Calculated properties

- Ge1 S1 Sb2 Te3 [R3m]: LDA elastic constant C44 38.78 GPa, Poisson's ratio (Hill average) 0.243